Simulation summary

Formula	Space group	Case	Theory	Result
Pb4Lu2O7	Iba2	-	r2SCAN with independent particles and HSE06's gap	Abbe number 13.3; polarization anisotropy of the absorption onset 0.06 eV; ε_∞ (IPA) 4.95; theoretical maximum solar cell efficiency for a film 500 nm thick 1.3 %; optical absorption coefficient α at 589 nm 0.00 per μm
hexagonal BaCd₂Sb₂	P6₃/mmc, #194	-	r2SCAN meta-GGA	modulus of rigidity 18 GPa; Young's modulus (Y) 47 GPa
cubic In₃Al₅O₁₂	Ia3̄d, #230	-	r2SCAN meta-GGA	net magnetic moment μ 0.0 μB/atom
monoclinic Li₇I₈	C2/m, #12	-	r2SCAN+D4	net magnetic moment μ 0.0 μB/atom
orthorhombic ScPtZn	Cmcm, #63	-	r2SCAN meta-GGA	modulus of rigidity 53 GPa; Young's modulus (Y) 141 GPa
orthorhombic SrBi₄Nb₂O₁₁Te	Pmc2₁, #26	-	r2SCAN meta-GGA	modulus of rigidity 45 GPa; Young's modulus (Y) 109 GPa
rhombohedral Sr₃N	R3̄c, #167	spin-orbit: if heavy	r2SCAN meta-GGA	ρ(300 K) for 8 nm × 8 nm wire (r2SCAN, SOC-corrected where applicable) 31.3 μΩ·cm
Sc2Si4O11	C2/c	-	r2SCAN meta-GGA	modulus of rigidity 65 GPa; Young's modulus (Y) 164 GPa
BaMg6Si2As2	I4/mmm	-	r2SCAN meta-GGA	crystal density 3.16 g cm⁻³; energy relative to competing phases 22 meV per atom; cohesive energy per atom 3.10 eV per atom
orthorhombic CdZnO₂	Pna2₁, #33	(110) surface	r2SCAN meta-GGA	specific surface energy 1.0 J m-2
orthorhombic Ra₂GeO₄	Pnma, #62	-	r2SCAN meta-GGA	net magnetic moment μ 0.0 μB/atom
trigonal Ba₇LaSi₁₆	P3̄m1, #164	-	r2SCAN+rVV10	mean atomic volume 25 Å³ per atom
ZnGaAsS	R3m	temperature: 300	Boltzmann equation in r2SCAN+rVV10	direction-averaged lattice thermal conductivity κ_L at 300 K from dispersion-corrected r2SCAN 22.0 W/mK; minimum over directions of the lattice thermal conductivity κ_l at 300 K from r2SCAN Boltzmann transport 21.63 W/mK; highest-to-lowest directional ratio of lattice thermal conductivity κ_l at 300 K obtained by solving the BTE with r2SCAN force constants 1.02; mean ratio of phonon line width to phonon frequency at 300 K (DFT-BTE, r2SCAN) 1.41 %; ratio of coherence conductivity κ_c to total lattice thermal conductivity κ_L at 300 K (BTE with the r2SCAN functional) 0.52 %
triclinic Mn₁₅FeO₃₂(NO₂)	P1, #1	-	r2SCAN+U	crystal density 4.35 g cm⁻³; energy relative to competing phases 22 meV per atom
triclinic CuAu₃O₆	P1, #1	temperature: 900, bands: hse06, carriers: electrons, doping: 19	AMSET without the carriers' screening of phonons (r2SCAN's bands fitted to HSE06's, with spin-orbit coupling)	AMSET-predicted Seebeck coefficient α at 900 K for 10¹⁹ cm⁻³ electron doping -542 uV/K; maximum n-type power factor at 900 K (AMSET) 7.2 μW/(cm K²); (S²σ)_max along the best-performing axis (n-type, T = 900 K, AMSET) 15.2 μW/(cm K²); ratio of the maximum n-type power factor along the best axis to the worst-axis power factor at the same carrier concentration (AMSET, 900 K) 10.6; ZT at optimal n-type doping (T = 900 K, assumed κ_L) 0.58
tetragonal ScHf₅C₆	P4/mmm, #123	-	r2SCAN meta-GGA	mean atomic volume 13 Å³ per atom
tetragonal ScCuAl₄	P4/mmm, #123	-	r2SCAN meta-GGA	formation energy from the elements -0.4 eV per atom
trigonal RbK₂Bi₃S₆	P3̄m1, #164	-	HSE06 hybrid DFT	calculated E_g (direct) 2.45 eV
orthorhombic Tm₃Os	Pnma, #62	-	isotropic Eliashberg theory in r2SCAN	T_c obtained from the isotropic Eliashberg equations with the r²SCAN functional 0.2 K
triclinic Cu₂CdP₈	P1, #1	-	r2SCAN+rVV10	κ_L along the highest-κ direction at 300 K (r2SCAN, BTE) 2.59 W/mK
hexagonal MnTiS₂	P6̄m2, #187	-	r2SCAN meta-GGA	net magnetic moment μ 0.0 μB/atom
AlGe2P	Pmm2	temperature: 300	Boltzmann equation in the hybrid HSE06	directionally averaged HSE06 κ_L at 300 K 26.3 W/mK; lattice thermal conductivity along the least conductive direction at 300 K (BTE, HSE06) 15.55 W/mK; max-to-min anisotropy ratio of the phonon thermal conductivity at 300 K from HSE06 BTE calculations 2.38; average phonon linewidth as a percentage of frequency at 300 K from a BTE calculation at the HSE06 level 0.37 %; HSE06 BTE fraction of phonon thermal conductivity arising from intermode tunneling at 300 K 1.10 %
tetragonal ZrTiIr₄Zn₂	P4/mmm, #123	-	r2SCAN meta-GGA	formation energy from the elements -0.8 eV per atom
AgMgBeAlTe4	I-4	(001) surface	r2SCAN meta-GGA	specific surface energy 0.4 J m-2